Calculated properties

At the r2SCAN on r2SCAN+rVV10 geometries level, a C atom (bonded to 3 H and C) of intact adsorbed EtOH on chlorinated rutile TiO2(110), with 2.6 terminal Cl and 2.6 bridging Cl per nm² (coverage 0.87 per nm²) shows an initial-state Bader charge of C (no core hole) of -0.05 e, a net Bader charge of the core-ionized carbon atom, core-hole charge included of -1.09 e and a gain in QTAIM electron population of the adsorbate due to the core hole (exaggerates the charge transfer) of 0.11.

According to ωB97M-V//ωB97X-D3(BJ), gaseous NbF4(SMe2) (name: (dimethyl sulfide)tetrafluoroniobium) (remark: not checked against measurements) has an adiabatic electron affinity (AEA) with the anion as a loose complex of fragments of 1.13 eV.

According to DD-PBE0 on HSE06 geometries, C on O's site next to S on O's site in alpha-quartz SiO2 (P3221) (charge +1, spin 1/2, about C1 symmetry, nucleus: Si with 3 O at 1.60 to 1.64 Å and 1 C at 1.86 Å, 1.86 Å from the atom with the most spin) has an atomic spin population (Voronoi partitioning) of 0.012 electrons.

At the rev-vdW-DF2 level, the band of the Al-N stretch of NH bonded to Al and Hf (mixed with the bend of NH bonded to Al and Hf; twist of NH2 bonded to Al and Hf; one mode per cell) at the reacting site before the step N-H* + N-Hf(NH2)3* → (N)2Hf(NH2)2* + NH3 (earlier: HfCl4 binds at N-H and loses Cl as HCl, then NH3 replaces the grafted group's Cl with NH2, releasing HCl (three times)) on AlN(10-10), with one NH2 on each top Al and one H on each top N (0.9 nm² cell) shows a mean bond length ⟨r⟩ of the stretching bonds of 1.821 Å.

At the r2SCAN meta-GGA level, the point defect Sb_Ga in gallium(III) antimonide (charge 0) (remark: such values missed their lab check, which had only other elements; one k-point can split like atoms by about 0.3 eV) shows an initial-state shift in Sb 3d core-electron binding energy (ΔCEBE) from its perfect-crystal value, for a single atom 0.0 Å from the defect center of 0.48 eV, an initial-state Sb 3d core-level binding energy shift relative to the pristine crystal, averaged over 3 atoms at 2.9 Å from the defect center (lower value of 2 inequivalent site types at that distance) of 0.02 eV, a Sb 3d BE shift vs. defect-free bulk in the initial-state approximation (single atom 2.9 Å from the defect centre, higher-valued of 2 environments at this distance) of 0.23 eV, a Ga 2p ΔBE (initial state, defective minus perfect crystal, 3-atom average at 4.3 Å from the defect center) of 0.04 eV, an initial-state Ga 2p core-level binding energy shift relative to the pristine crystal, averaged over 6 atoms at 4.4 Å from the defect center (lower value of 2 inequivalent site types at that distance) of 0.01 eV and a mean Ga 2p BE shift vs. defect-free bulk in the initial-state approximation (3 atoms 4.4 Å from the defect centre, higher-valued of 2 groups at this distance) of 0.09 eV.

At the r2SCAN meta-GGA level, the point defect Te_P in InAlP₂ (P-4m2, No. 115) shows a Bader charge of the Te atom in charge state +1 of -1.06 e.

At the rev-vdW-DF2 level, BeCl₂ sublimation (framework structure, space group I41/acd, 16 formula units per primitive cell) (remark: this method missed its lab check on differences between like compounds; probably too high, as the crystal has no thermal expansion or disorder) shows an entropy change on sublimation at 298 K and 1 bar of 176 J/(mol K).

At the HSE06 hybrid DFT level, silicon-site magnesium next to silicon-site vanadium in 4H-carborundum (P6₃mc, No. 186) (in its lowest form at each charge) (remark: not checked against measurements) shows a P_min (q = 0), lowest principal value of the elastic dipole tensor Pij (P > 0 for expansion) of 9.2 eV, an intermediate eigenvalue of the elastic dipole tensor in charge state 0 (positive for lattice expansion) of 13.1 eV and a maximum eigenvalue of the elastic dipole tensor Pij for q = 0 (positive = expansive) of 18.3 eV.

According to PBEsol on HSE06 geometries, Si_In-V_In in indium monophosphide (charge -1, spin 1/2, about C1 symmetry, nucleus: P with 4 In at 2.56 to 2.60 Å, 4.05 Å from the atom with the most spin) (remark: the isotropic part lacks core polarization; in a test radical the isotropic part was over 25% off the all-electron value) has a ³¹P Fermi contact hyperfine constant of 32.4 MHz and a dipolar ³¹P hyperfine coupling T (A∥ = A_iso + 2T) of 16.7 MHz.

At the DFT-LDA level, rock salt Zn0.67Mg0.33O with S on 8.33% of the anion sites (stress-free, one quasi-random Zn32Mg16O44S4 cell) (remark: the same calculation in r2SCAN+rVV10 missed its lab check) shows a relative energy with respect to the wurtzite phase of 133.8 meV per formula unit.

At the optB88-vdW//rev-vdW-DF2 level, the reaction Ru(C6H6)(chd)* → Ru(cyclo[CH2CHCHCHCHCH])(C6H6)* + H* on Ru(0001) precovered with 7.5 CO per nm² (1.59 nm² cell, chd: 1,3-cyclohexadiene) (remark: the same calculation in rev-vdW-DF2 missed its lab check on clean surfaces' barriers) shows an ETS − EIS, with the adsorbed reactant as initial state of 0.76 eV and a difference in gas-referenced transition-state energy between the covered and clean surfaces (covered − clean) of -0.50 eV.

At the DD-PBE0 on HSE06 geometries level, interstitial Fe in diamond-cubic Ge (Fd-3m) (at the measured lattice, charge +1, spin 3/2, about C3v symmetry, nucleus: Fe with 10 Ge at 2.52 to 2.92 Å, part of the defect and with the most spin) shows an atomic spin population (Voronoi partitioning) of 2.672 electrons.

According to r2SCAN ΔSCF, an O atom (bonded to 1 Ti at 2.01 Å and 2 Hf at 2.02 to 2.16 Å; 2.8 Å from the defect's centre; 2.2 Å into the amorphous HfO2 from the electrode's outer plane) at C on O's site (0.4 Å outside the electrode's outer plane) in a stack of amorphous HfO2 between Ti3AlC(001) electrodes (remark: atoms' shifts narrowly missed their lab check; one small model of the interface; includes a wider rearrangement of the stack; atoms move off their sites; the stack's own moments are left out) has a ΔBE (O 1s, same atom, with defect minus without) of -0.43 eV.

At the harmonic transition-state theory on r2SCAN+rVV10//rev-vdW-DF2 level, the reaction Ir(Me-amd)(CO)2* → Ir(Me-amd)(CO)* + CO* on Ir(111) precovered with 6.2 CH3 per nm² (1.61 nm² cell, Me-amd: N,N'-dimethylacetamidinate) (remark: the same calculation in rev-vdW-DF2 missed its lab check on clean surfaces' barriers; may be too fast, as any rise to the separated fragments isn't counted) shows a log₁₀ of the forward rate constant kf (s⁻¹) at 200 °C of 10.1, a log₁₀ of the forward rate constant kf (s⁻¹) at 300 °C of 10.7, a log₁₀ of the forward rate constant kf (s⁻¹) at 400 °C of 11.2 and a common logarithm of the reaction probability per surface collision from the gas phase at 300 °C, layer blocking not included of 0.0.

According to DD-r2SCAN, In_Si-Cᵢ in elemental silicon (net spin 1 μB at charge 0 and 0 μB at charge -1) (remark: such barriers missed their lab check, and real ones can be far lower) has a classical barrier to electron trapping by the defect in charge state 0, from configuration-coordinate curves of 0.42 eV, a Marcus barrier for electron capture in charge state 0 of 0.39 eV and a Marcus hole-capture barrier, q = -1 of 0.82 eV.

According to rev-vdW-DF2, the band of the O-H stretch of hydrogen-bonded OH bonded to two Al (one mode per cell) at the reacting site before the step O-H* + O-SiMe2(NMe2)* → (O)2SiMe2* + HNMe2 (earlier: SiMe2(NMe2)2 binds at O-H and loses NMe2 as HNMe2) on hydroxylated alpha-Al₂O₃ (0001) carrying 15.3 × 10¹⁴ bridging OH/cm² (1.4 nm² cell) has a mean bond length ⟨r⟩ of the stretching bonds of 1.003 Å.